DFT results

HSE06 gives an O vacancy near the interface of amorphous SiO2 on amorphous InGaZnO4 (2.2 Å into the amorphous InGaZnO4 from interface 2, at a site bonded to 1 Ga + 2 Zn) (remark: one site in one model; a metastable level; the glass itself may hold the carrier; this method missed its lab check) a transition level above valence band of amorphous InGaZnO4 (+1/0) of 2.10 eV, a transition level below conduction band of amorphous InGaZnO4 (+1/0) of 0.53 eV, a transition level above valence band of amorphous SiO2 (+1/0) of 3.26 eV and a transition level below conduction band of amorphous SiO2 (+1/0) of 4.21 eV.